Calculated properties

We ran r²SCAN on HSE06 geometries on P on Si's site next to a vacancy of Si in 4H-SiC [P63mc] (4H polytype, charge 0, spin 3/2, on the hexagonal site of Si and the quasi-cubic site of Si, about Cs symmetry, nucleus: P with 4 C at 1.75 to 1.84 Å, part of the defect, 4.91 Å from the atom with the most spin) (remark: the isotropic part lacks core polarization) and found that its isotropic ³¹P hyperfine coupling a is -13.2 MHz and its axial ³¹P hyperfine coupling b (A∥ = a + 2b) is -0.31 MHz.